DFT results

* Sr2ScBiO6(010) slab [P21/c], 8.7 Å film: r2SCAN+D3(BJ)-ATM ionization energy 6.2 eV
* monoclinic indium tantalate(001) slab, 5.2 Å film: TPSS ionization energy 6.9 eV
* InGa2B2P5(11-20) slab [R3m], 3.6 Å film: r2SCAN meta-GGA ionization energy 5.7 eV
* PbBrI(110) slab [Pnma], 10.0 Å film: r2SCAN meta-GGA ionization energy 6.3 eV
* GeSSe [P21/c], sheet, 2 layers: SCAN+rVV10 ionization energy 6.3 eV
* ordered Zr0.5Ti0.5I2, neutral vacant Zr site in a sheet, 36-atom cell: HISS ionization energy 5.1 eV
* SrMg2F6(11-20) slab [P-31m], 5.2 Å film: r2SCAN meta-GGA ionization energy 8.8 eV
* N2S3Cl2, As substituting for S (site 3 of 3) in a sheet, 1 in 15: r2SCAN+D4 (remark: doubtful) ionization energy 5.8 eV
* Hg2Zn3Se4Te [R3m], (010) surface, 6.3 Å film: DFT (PBEsol) ionization energy 5.4 eV
* Mo2SSeTe2 [Cm], sheet, 2 layers: r2SCAN meta-GGA (remark: doubtful) ionization energy 5.3 eV
* LiBaInCl6(11-20) slab [P312], 6.6 Å film: HISS ionization energy 8.8 eV
* HgZnS2 [Pmc21], (010) surface, 20.7 Å film: TASK ionization energy 5.9 eV
* CaYIr, (110) film, about 7 Å thick: N12-SX ionization energy 2.8 eV
* IrPTe(001) slab [Pbca], 12.2 Å film: r2SCAN+SOC ionization energy 5.0 eV
* ScIrO4 [P21/c], (001) surface, 3.5 Å film: HISS ionization energy 7.8 eV
* PbSn2SSe2 [I4/mmm], (110) surface, 14.8 Å film: HSE06 hybrid DFT ionization energy 4.0 eV
* Rb2MgCl2I2(100) slab [I4/mmm], 12.7 Å film: DFT (PBEsol) ionization energy 5.4 eV
* cesium hexafluoroplatinate(IV) (Cs2PtF6) [Fm-3m], (110)-oriented surface, 6.3 Å film: vdW-DF-C09 ionization energy 6.4 eV
* Ga2AlSb3(100) slab [Cmc21], 19.4 Å film: r2SCAN+D3(BJ)-ATM ionization energy 4.8 eV
* BaAgI3(001) slab [C2/m], 15.2 Å film: DFT (PBEsol) ionization energy 5.2 eV
* BaCdOPo(11-20) slab [P63mc], 8.9 Å film: DFT (PBEsol) ionization energy 4.5 eV
* Al2B2P3Sb [R3m], (11-20) surface, 3.7 Å film: DFT-LDA ionization energy 5.0 eV
* PbCd2STe2(11-20) slab [P3m1], 9.3 Å film: HSE06 hybrid DFT ionization energy 5.4 eV
* Ag2RuBr6, nanosheet: HSE06 hybrid DFT ionization energy 6.8 eV
* RbAg2Cl3 [Immm], (100) surface, 8.5 Å film: DFT (PBEsol) ionization energy 5.3 eV
* Cs2TlMnCl6 [Fm-3m], (110) surface, 7.5 Å film: r2SCAN meta-GGA ionization energy 6.0 eV
* Sc2Se2Te [Immm], (100) surface, 7.8 Å film: TM ionization energy 5.0 eV
* SnSi4C2Ge3(100) slab [Imm2], 3.5 Å film: GAM ionization energy 4.9 eV
* CaZnP(001) slab [C2/m], 6.3 Å film: r2SCAN meta-GGA ionization energy 3.1 eV
* MgPSe3, sheet: DFT-LDA ionization energy 6.1 eV
* perovskite scandium chromite(001) slab, 10.0 Å film: HSE06 hybrid DFT (remark: not the ground state) ionization energy 6.1 eV
* SrMn2F6(010) slab [C2/m], 6.1 Å film: DFT (PBEsol) (remark: not the ground state) ionization energy 4.2 eV